Calculated properties

Task: estimate the HSE result for tetragonal CoCu₄Pt₅ (space group P4/mmm).
Answer: D(E) averaged from about 0.2 eV below to about 0.2 eV above E_F 0.372 states/eV per atom, near-E_F spin polarization -9.00 % and largest atomic spin magnetic moment 2.420 Bohr magnetons

Q: What does GGA-PBEsol give for Sc substituting for Ta in TaNbMo2C2 (space group P3m1) (1 in 4)?
A: The substitution energy E_sub is 0.12 eV.

Task: estimate the r²SCAN result for a neutral Zr-on-Al antisite in ZrRuAl (space group P31m) (27-atom cell).
Answer: mean outward displacement of first-shell atoms from the defect site 0.023 Å and maximum host-atom displacement Δr_max 0.151 Å

Q: What does PBE0 give for a Sc-on-Sr substitution (Sc(Sr)) (7-fold site) in rhombohedral HgPb₂Sr₄ (space group R3̄m) (1 in 16) (remark: doubtful)?
A: The calculated widest DOS gap near the Fermi level E_F is 0.805 eV, the calculated energy of the lowest unoccupied state relative to the highest occupied state is 0.805 eV and the total spin magnetic moment of the cell is 1 Bohr magnetons.

Task: estimate the r²SCAN+SOC result for the (100) surface of tetragonal LaMgRhSi₂ (space group I4̄m2) (6.2 Å film) (remark: doubtful: it includes the strain energy of another functional's geometry).
Answer: surface energy σ 1.51 J/m^2

Task: estimate the HSE result for a Ga-on-Cd substitution (Ga(Cd)) in monoclinic CdMgS₃Zn (space group C2) (1 in 5).
Answer: calculated widest DOS gap near the Fermi level E_F 2.770 eV and calculated energy of the lowest unoccupied state relative to the highest occupied state 0.000 eV

Q: What does r²SCAN+rVV10 give for the (010) surface of orthorhombic AlCo₃Mn₂ (space group Cmmm) (11.9 Å film)?
A: The D(E) averaged from about 0.2 eV below to about 0.2 eV above E_F is 0.678 states/eV per atom, the near-E_F spin polarization is 27.54 % and the largest atomic spin magnetic moment is 3.534 Bohr magnetons.

Task: estimate the vdW-DF3-opt1 result for a sheet of ScI3.
Answer: E_vac − E_VBM 6.21 eV

Task: estimate the PET-MAD-S 1.6 (machine-learned potential) result for Pb substituting for P in Ru2As3P (space group Pm) (1 in 4).
Answer: substitution energy E_sub 2.10 eV

Task: estimate the GGA-PBEsol result for monoclinic AsGe₅ (space group C2/m).
Answer: formation energy per atom 0.14 eV atom⁻¹

Task: estimate the SOGGA result for Pd7InSb2 (space group I4/mmm) (remark: doubtful: it includes the strain energy of another functional's geometry).
Answer: formation energy per atom -0.43 eV atom⁻¹

Task: estimate the GGA-PBEsol result for the (001) surface of tetragonal GeSi₂ (space group I4₁/amd) (12.4 Å film, hydrogen-capped).
Answer: EA 3.97 eV

Q: What does r²SCAN give for the (010) surface of monoclinic Al₂Te₃ (space group Cc) (12.7 Å film)?
A: The E_vac − E_VBM is 5.30 eV.

Q: What does HSE give for a neutral Pd vacancy in PdCuTe4 (space group P2/m) (24-atom cell) (remark: doubtful: the cells may differ in a second way, such as a distortion that only some of them made, so their differences needn't come from the stated change)?
A: The D(E) averaged from about 0.4 eV below to about 0.4 eV above E_F is 0.376 states/eV per atom.

Task: estimate the MACE-MPA-0 (machine-learned potential) result for a Hg-on-Zn substitution (Hg(Zn)) in tetragonal ordered Mg₀.₅Zn₀.₅Rh₂Ga (space group P4/mmm) (1 in 4).
Answer: substitution energy E_sub 1.83 eV

Q: What does r²SCAN give for tetragonal Au₃Y₄Zn (space group P4/mmm)?
A: The D(E) averaged from about 0.2 eV below to about 0.2 eV above E_F is 0.547 states/eV per atom.